interstitial oxygen near the interface between amorphous HfO2 and the underlying amorphous InGaZn4O7, interface 2, depth 0.3 Å (a-HfO2), coordinated by 1 O at charge +2 and by 1 Hf, 1 In, 1 Zn at charge -2
functional: TASK
remark: one site in one model; a metastable level in HSE06; the glass itself may hold the carrier; includes a wider rearrangement of the stack; not converged with the cell's size; the same calculation in HSE06 missed its lab check
(-1/-2) charge transition level above the a-InGaZn4O7 VBM: 0.82 eV